First-principles data

Tl$_2$TcFCl$_5$ [I4mm] by PET-MAD-S 1.6 (machine-learned potential) => maximum zone-centre vibrational frequency of the computational cell 527.0 cm^-1